At the DFT (r2SCAN) level, La₂Mn₂O₅ (#55) (sheared by +1.5% between the [001] and [010] axes) shows a largest spin moment on one atom of 3.859 μB, an energy relative to the unstrained cell of 0.595 meV/atom and a shear stress of 1.017 GPa.

According to mBJ, Sr₂LuFeO₆ (#225) (remark: not the ground state) has a largest spin moment on one atom of 2.433 μB.

According to SOGGA, MnPb4 (Fmmm) (remark: not the ground state) has a largest spin moment on one atom of 3.519 μB.

According to revTPSS, Ba₂CoPtN (#123) (lattice fixed to that of Ca₂CoPtN) (remark: doubtful) has a largest spin moment on one atom of 0.004 μB.

According to rVV10, C₄H₁₂Br₄CuN₂ (#15) (under 9 GPa pressure) (remark: doubtful: the cell isn't fully relaxed) has a largest spin moment on one atom of 0.413 μB.

According to DFT (LDA), C14H10Br4FeS9 (P-1) has a largest spin moment on one atom of 3.538 μB.

At the LDA+U level, K₂H₄CoTe₂O₁₀ (#2) shows a largest spin moment on one atom of 2.629 μB.

At the DFT-PBEsol level, Gd3NbO7 (C2221) (at 10 GPa) shows a largest spin moment on one atom of 6.771 μB.

According to WC, Sr₂CrTaO₆ (#127) (FM) has a largest spin moment on one atom of 2.544 μB.

According to DFT (r2SCAN), BaIrPtO₆ (#149) has a largest spin moment on one atom of 1.364 μB.

According to LDA+U, Y2ZnMnO6 (C2/m) (spins ferromagnetic) has a largest spin moment on one atom of 2.956 μB.

At the HSE12s level, rambergite (MnS) (under 6 GPa pressure) (remark: not the ground state) shows a largest spin moment on one atom of 3.295 μB. Measurements on MnS (wurtzite, P63mc) at ambient pressure find an ordered moment of 5 μB (for Mn).